First-principles data

B3LYP-D4/C-PCM gives TS1 along the solution-phase (water) Si-Si bond-cleavage path of Si(OH)3-SiH2SiH3, a Si cluster model, by HF (3 further explicit waters, etchant at 1 mol/L, associative path; at this point: Si-F forms) a silicon–silicon separation along the bond to the leaving group of 2.337 Å, an imaginary-mode frequency νi (magnitude) of 139 cm-1, a length of the partially formed Si-F bond of 2.160 Å and an angle between the incoming and leaving groups at the reaction center of 79 °. B3LYP-D4/C-PCM gives the first intermediate in the aqueous cleavage of the Si-Si bond of SiH2-Si on an edge of a ten-atom cage cut from silicon and capped with H, as on a (100) face (a cluster model of silicon) by F⁻ with NH4⁺ (3 further explicit waters, etchant at 1 mol/L, its parts already together, associative path; at this point: adduct) a silicon–silicon separation along the bond to the leaving group of 2.353 Å, a new Si–F bond length of 1.981 Å and a bond angle between the newly attached and departing groups of 87 °. B3LYP-D4/C-PCM predicts that the second transition state in the aqueous cleavage of the Si-Si bond of SiF3-SiH3 (a cluster model of silicon) by F⁻ with NH4⁺ (3 further explicit waters, etchant at 1 mol/L, its parts already together, associative path; at this point: Si-O forms) has a silicon–silicon separation along the bond to the leaving group of 2.351 Å, an imaginary-mode frequency νi (magnitude) of 67 cm-1, a length of the partially formed Si-O bond of 2.607 Å and an angle between the incoming and leaving groups at the reaction center of 76 °. B3LYP-D4/C-PCM gives TS2, oxidation of Si-Si by the HO2⁻ ion in water, cluster Si(SiH3)(OH)2-SiH3 (silicon model) (4 further explicit waters, etchant at 1 mol/L, multistep oxidation; at this point: Si-O forms, Si-Si breaks, O-O breaks and H transfer) a silicon–silicon separation along the bond to the leaving group of 2.490 Å and an imaginary-mode frequency νi (magnitude) of 411 cm-1. B3LYP-D4/C-PCM gives the second intermediate in the aqueous cleavage of the Si-Si bond of SiF2-Si on an edge of a ten-atom cage cut from silicon and capped with H, as on a (100) face (a cluster model of silicon) by HF with H3O⁺ (3 further explicit waters, etchant at 1 mol/L, its parts already together, associative path; at this point: with the bond broken and a new group on the center) a silicon–silicon separation along the bond to the leaving group of 3.722 Å. B3LYP-D4/C-PCM predicts that the first transition state in the aqueous cleavage of the Si-Si bond of Si(OH)3-Si(SiH3)3 (a cluster model of silicon) by water (3 further explicit waters, in pure water, associative path; at this point: Si-O forms) has a silicon–silicon separation along the bond to the leaving group of 2.338 Å, an imaginary-mode frequency νi (magnitude) of 110 cm-1, a length of the partially formed Si-O bond of 2.292 Å and an angle between the incoming and leaving groups at the reaction center of 82 °. B3LYP-D4/C-PCM predicts that the first intermediate in the aqueous cleavage of the Si-Si bond of SiH3-SiH3 (a cluster model of silicon) by HF2⁻ (2 further explicit waters, etchant at 1 mol/L, associative path; at this point: adduct) has a silicon–silicon separation along the bond to the leaving group of 2.347 Å, a new Si–F bond length of 1.975 Å and a bond angle between the newly attached and departing groups of 89 °. B3LYP-D4/C-PCM predicts that TS2 for aqueous cleavage of the Si-Si bond of Si(SiH3)(OH)2-SiH3 (silicon cluster model) by HF2⁻ (4 further explicit waters, etchant at 1 mol/L, associative path; at this point: 2 H transfers) has a silicon–silicon separation along the bond to the leaving group of 2.358 Å and an imaginary-mode frequency νi (magnitude) of 875 cm-1.